Calculated properties

Formula & Space group & System & observed & Functional & Remark & Result \\
\hline
FeNi & R-3m & - & Fe0.5Ni0.5 (alloy, Fm-3m): ordered moment = 2.6 μB (for Fe, neutron diffraction and magnetometry) & r²SCAN & - & density of states within about 0.2 eV of the Fermi energy 0.840 states/eV per atom; average Fermi velocity 3.863 10⁵ m/s; spin polarisation of the electronic states near the Fermi level -68.15 %; largest on-site spin moment 2.781 μB \\
NiCu$_{3}$ & Pm$\bar{3}$m, cubic & fixed PtCu$_{3}$ cell & - & GGA-PBEsol & doubtful & density of states within about 0.2 eV of the Fermi energy 0.610 states/eV per atom \\
Cu2Co3Ni3 & R-3m & - & - & GGA-PBEsol & - & density of states within about 0.2 eV of the Fermi energy 1.381 states/eV per atom; spin polarisation of the electronic states near the Fermi level -76.52 %; largest on-site spin moment 1.833 μB \\
ReC$_{2}$ & P6$_{3}$/mmc, hexagonal & fixed ReB$_{2}$ cell & - & GGA-PBEsol & - & density of states within about 0.2 eV of the Fermi energy 0.560 states/eV per atom \\
SiGe & P63/mmc & - & - & GGA-PBE & - & density of states within about 0.2 eV of the Fermi energy 0.367 states/eV per atom; G$_{H}$ 26.77 GPa; Young's modulus (Voigt–Reuss–Hill average) 71.41 GPa; energy relative to the R$\bar{3}$m phase 331.3 meV atom⁻¹ \\
RhPt$_{2}$ & P$\bar{3}$m1, trigonal & (0001) in-plane biaxial strain of +2.25% & - & revPBE & - & density of states within about 0.2 eV of the Fermi energy 1.877 states/eV per atom; average Fermi velocity 3.534 10⁵ m/s \\
SiC & Pmma & - & - & GGA-PBE & - & density of states within about 0.2 eV of the Fermi energy 0.187 states/eV per atom \\
W4N3 & I4/mmm & on the lattice of Nb4N3 & - & GGA-PBEsol & - & density of states within about 0.2 eV of the Fermi energy 0.851 states/eV per atom \\
Hg2PBr & R-3m & - & - & GGA-PBE & - & density of states within about 0.2 eV of the Fermi energy 0.331 states/eV per atom; average Fermi velocity 6.102 10⁵ m/s \\
AuSbS$_{2}$ & R$\bar{3}$m, rhombohedral & - & - & r²SCAN & - & density of states within about 0.2 eV of the Fermi energy 0.247 states/eV per atom; average Fermi velocity 6.332 10⁵ m/s \\
TiTaW$_{2}$ & Cmm2, orthorhombic & - & - & GGA-PBE & - & density of states within about 0.2 eV of the Fermi energy 1.179 states/eV per atom; average Fermi velocity 3.446 10⁵ m/s \\
δ2-molybdenum mononitride & - & (0001) in-plane biaxial strain of -2% & - & GGA-PBEsol & - & density of states within about 0.2 eV of the Fermi energy 0.472 states/eV per atom; average Fermi velocity 7.158 10⁵ m/s; E$_{strain}$ 18.69 meV atom⁻¹; average in-plane normal stress (+ tensile, − compressive) -16.05 GPa \\
ordered W$_{0.5}$Mo$_{0.5}$N & P6$_{3}$/mmc, hexagonal & (0001) in-plane biaxial strain of +1.5% & - & GGA-PBE & - & density of states within about 0.2 eV of the Fermi energy 0.378 states/eV per atom; E$_{strain}$ 9.886 meV atom⁻¹; average in-plane normal stress (+ tensile, − compressive) 9.938 GPa \\
MoReS$_{4}$ & - & 2D sheet & - & GGA-PBEsol & - & density of states within about 0.2 eV of the Fermi energy 0.499 states/eV per atom \\
Co$_{2}$HfGa$_{2}$ & I4/mmm, tetragonal & fixed Co$_{2}$HfSi$_{2}$ cell & - & GGA-PBE & - & density of states within about 0.2 eV of the Fermi energy 0.554 states/eV per atom \\
LaPt$_{4}$In & F$\bar{4}$3m, cubic & (001) in-plane biaxial strain of -1% & - & GGA-PBEsol & - & density of states within about 0.2 eV of the Fermi energy 0.470 states/eV per atom; E$_{strain}$ 2.538 meV atom⁻¹; average in-plane normal stress (+ tensile, − compressive) -2.224 GPa \\